DFT results

compound & symmetry & case & theory & remark & result & experiment \\
\hline
Ga$_6$PAs$_3$Sb$_2$ & Cm, monoclinic & S$_{\mathrm{As}}$ (6-fold site), 8.33% S doping & PBEsol & - & density of states within about 0.4 eV of the Fermi level 0.317 states/eV per atom & - \\
ZrTi$_2$N$_3$ & P$\bar{3}$m1, trigonal & neutral Zr$_{\mathrm{Ti}}$, 24-atom simulation cell & r2SCAN & - & density of states within about 0.4 eV of the Fermi level 0.366 states/eV per atom & - \\
(11$\bar{2}$0)-oriented In$_2$GaP$_2$Sb surface & P3m1, trigonal & film 8.5 angstroms in thickness & PBEsol & doubtful: it includes the strain energy of another functional's geometry & surface energy 0.48 J/m² & - \\
ScAlTaNbO$_8$ & P2, monoclinic & - & PBEsol & - & density 6.104 g/cm³; mean distance to the nearest neighbour 1.917 Å; lattice constant a 4.649 Å; lattice constant b 5.577 Å; lattice constant c 4.971 Å; β of the conventional cell 90.12 ° & - \\
BaSrCuWO$_6$ & I$\bar{4}$, tetragonal & - & PBEsol & - & largest spin moment on one atom 0.488 μB & - \\
ordered MgS$_{0.5}$Se$_{0.25}$Te$_{0.25}$ & P3m1, trigonal & - & PBE & - & calculated smallest direct gap 1.327 eV & - \\
stishovite (silica) & - & neutral V$_{\mathrm{Si}}$, 24-atom simulation cell & PBEsol & doubtful: the moment doesn't fit the electron count, so bands are partly filled on this k-mesh & net spin moment of the cell 3.11 μB; largest spin moment on one atom 0.446 μB & - \\
Li2AgNbS4 & P-42m & Br substituting for S, 12.5% Br & HSE06@PBE & - & calculated widest gap near the Fermi level 2.045 eV; calculated gap between filled and empty levels 1.127 eV; net spin moment of the cell 1 μB; largest spin moment on one atom 0.433 μB & - \\
(100)-oriented LaFe$_2$Si$_2$ surface & I4/mmm, tetragonal & film 4.1 angstroms in thickness & PBE & doubtful & work function 3.88 eV & - \\
ZrSnSe$_2$Te$_2$ & Pm, monoclinic & atomically thin sheet, 2-layer stack & PBEsol & doubtful & work function 5.45 eV & - \\
(110)-oriented cesium sodium indium chloride surface & Fm$\bar{3}$m, cubic & film 14.8 angstroms in thickness & PBEsol & - & ionization potential 6.85 eV & - \\
ordered Cd$_{0.25}$Zn$_{0.75}$O & Pm, monoclinic & Cu$_{\mathrm{Zn}}$ (site 1 of 3), 1 in every 12 substituted & PET-OMat-S (machine-learned potential) & - & substitution energy 2.50 eV & - \\
ordered Sn$_{0.0625}$Ge$_{0.0625}$Si$_{0.875}$ & Cm, monoclinic & - & GFN1-xTB (tight binding) & - & shear modulus (Hill average) 41.04 GPa; Young's modulus (Hill average) 105.3 GPa; highest zone-centre vibration of the computed cell 450.7 cm⁻¹; energy of mixing from GeSi7 and SnSi7 in the Pm structure -12.56 meV/atom; Poisson's ratio (Hill average) 0.283; Vickers hardness (empirical estimate) 6.197 GPa & - \\
ordered Cd$_{0.5}$Zn$_{0.5}$S$_{0.5}$Se$_{0.5}$ & R3m, rhombohedral & neutral V$_{\mathrm{Zn}}$, 28-atom simulation cell & PBEsol & - & mean outward shift of the defect site's first shell of neighbours -0.095 Å; largest shift of a host atom 0.176 Å & - \\
3R-MoS2 & R3m & sheet, 3 layers & LDA & - & cleavage energy 0.21 J/m² & - \\
chalcopyrite zinc germanium phosphide & I$\bar{4}$2d, tetragonal & - & HSE06@PBE & - & calculated widest gap near the Fermi level 1.831 eV; calculated gap between filled and empty levels 1.831 eV & band gap = 2.2 eV \\